With PET-MAD-S 1.6 (machine-learned potential), we obtain for rhombohedral ordered AlP0.2As0.8 [R3m, No. 160] a B0 of 70 GPa.